DFT results

Crystal  Space group  Theory  Volume per atom [Å³/atom]
orthorhombic BaYCuSe3  Pnma  r²SCAN  27
hexagonal Zr35N36  P-6m2  r²SCAN  12